{"compound": "LaYAl2O6", "space_group": "Pmc21", "method": "DFT-r2SCAN", "K0 [GPa]": 198}
{"compound": "Pd4AsS7", "space_group": "P1", "method": "DFT-r2SCAN", "K0 [GPa]": 55}
{"compound": "LiZn2PSe", "space_group": "R3m", "method": "r²SCAN+rVV10", "K0 [GPa]": 67}
{"compound": "CsGe3P3", "space_group": "C2/m", "method": "r²SCAN+rVV10", "K0 [GPa]": 27}
{"compound": "Zn2As2O7", "space_group": "P-3", "method": "r²SCAN+rVV10", "K0 [GPa]": 125}
{"compound": "AgHf3Ti6S18", "space_group": "P-3m1", "method": "DFT-r2SCAN", "K0 [GPa]": 34}
{"compound": "Lu2MgPd2", "space_group": "P4/mbm", "method": "DFT-r2SCAN", "K0 [GPa]": 88}
{"compound": "Sc2Nb5Ga3Al20", "space_group": "Amm2", "method": "DFT-r2SCAN", "K0 [GPa]": 116}